DFT results

Compound  Case  Functional  Remark  Result
CH3CHO(ads) → CH3CO(ads) + H(ads) on the Ru(0001) surface  -  r2SCAN+rVV10//rev-vdW-DF2  the same calculation in rev-vdW-DF2 missed its lab check  ETS − EIS, with the adsorbed reactant as initial state 0.01 eV; transition-state energy referenced to the vapor-phase reactant -1.44 eV
Mo(PF3)4(ads) → Mo(PF3)3(ads) + PF3(ads) on Mo(110)  -  r2SCAN+rVV10//rev-vdW-DF2  the same calculation in rev-vdW-DF2 missed its lab check; an earlier saddle may be higher  ETS − EIS, with the adsorbed reactant as initial state 0.36 eV
the reaction PH3* → PH2* + H* on Mo/N-terminated β-Mo2N(001)  -  optB88-vdW//rev-vdW-DF2  the same calculation in rev-vdW-DF2 missed its lab check; the saddle is mainly another motion than the bond's breaking  ETS − EIS, with the adsorbed reactant as initial state 0.12 eV; transition-state energy referenced to the vapor-phase reactant -1.13 eV
the reaction CH3OH* → CH2OH* + H* on Ni/Si-terminated NiSi(111)  -  r2SCAN+rVV10//rev-vdW-DF2  the same calculation in rev-vdW-DF2 missed its lab check  ETS − EIS, with the adsorbed reactant as initial state 1.66 eV; transition-state energy referenced to the vapor-phase reactant 0.63 eV
the reaction SiH3F* → SiH3* + F* on Si-terminated Mo3Si(110)  -  optB88-vdW//rev-vdW-DF2  the same calculation in rev-vdW-DF2 missed its lab check  ETS − EIS, with the adsorbed reactant as initial state 0.55 eV; transition-state energy referenced to the vapor-phase reactant -0.87 eV
the reaction CHOH* → HCO* + H* on Si-terminated PtSi(011) (axes b < a < c)  -  optB88-vdW//rev-vdW-DF2  the same calculation in rev-vdW-DF2 missed its lab check  ETS − EIS, with the adsorbed reactant as initial state 0.41 eV
CH3C* dissociation into CH3* and C* on the Si-terminated CoSi2(111) surface  -  RPBE//rev-vdW-DF2  the surface itself rearranges  ETS − EIS, with the adsorbed reactant as initial state 2.27 eV
the reaction CHNH* → CNH* + H* on Al-terminated Al3Ti(110)  -  RPBE//rev-vdW-DF2  -  ETS − EIS, with the adsorbed reactant as initial state 0.99 eV
decomposition of surface-bound Ta(C2H5)Cl4 to surface-bound TaCl4 and C2H5 on aluminum-terminated Al3Ta(110)  -  RPBE//rev-vdW-DF2  -  ETS − EIS, with the adsorbed reactant as initial state 0.52 eV
CH3CH* → CH3C* + H* on Al/Ir-terminated IrAl(110)  -  r2SCAN+rVV10//rev-vdW-DF2  the same calculation in rev-vdW-DF2 missed its lab check  ETS − EIS, with the adsorbed reactant as initial state 0.59 eV
reaction Ti(N(CH3)2)Cl2* → Ti(N(CH3)2)Cl* + Cl* on Si-terminated C54-TiSi2(111)  -  optB88-vdW//rev-vdW-DF2  the same calculation in rev-vdW-DF2 missed its lab check  ETS − EIS, with the adsorbed reactant as initial state 0.49 eV
surface reaction SiF3CH3(a) → CH3(a) + SiF3(a) on Si-terminated MnP-structured RhSi(011) (axes b < a < c)  -  optB88-vdW//rev-vdW-DF2  the same calculation in rev-vdW-DF2 missed its lab check  ETS − EIS, with the adsorbed reactant as initial state 1.61 eV; transition-state energy referenced to the vapor-phase reactant 1.20 eV
the reaction SiHOC(CH3)(CHC(CH3)(O))* → acac* + SiH* on Rh(211)  acac: acetylacetonate  rev-vdW-DF2  this method missed its lab check; a bond is so stretched that an adsorbate may be little more than its pieces  ETS − EIS, with the adsorbed reactant as initial state 0.32 eV
the reaction SiFI3* → SiFI2* + I* on Co/Si-terminated CoSi(100)  -  r2SCAN+rVV10//rev-vdW-DF2  the same calculation in rev-vdW-DF2 missed its lab check; the barrier may be too low, as DFT didn't follow the whole path; the slab's lower magnetic state isn't used  ETS − EIS, with the adsorbed reactant as initial state 0.12 eV; transition-state energy referenced to the vapor-phase reactant -2.87 eV
the reaction Ir(C2H4)(Cp)* → Ir(Cp)* + C2H4* on Ir(211)  -  RPBE//rev-vdW-DF2  -  ETS − EIS, with the adsorbed reactant as initial state 0.35 eV
the reaction CHOH* → CH* + OH* on Co(0001)  -  r2SCAN+rVV10//rev-vdW-DF2  the same calculation in rev-vdW-DF2 missed its lab check  ETS − EIS, with the adsorbed reactant as initial state 0.63 eV